{"compound": "ZrMo2O8", "space_group": "P-3m1", "system": "As substituting for Mo, 16.7% As", "method": "rev-vdW-DF2", "total magnetization of the cell [μ_B]": 1, "largest local magnetic moment (spin contribution) [μ_B]": 0.454}
{"compound": "Mg₂CdSe₂Te", "space_group": "Cmc2₁, no. 36", "method": "DFT (PBEsol)", "remark": "without LO-TO splitting", "highest optical phonon frequency at Γ [cm⁻¹]": 287}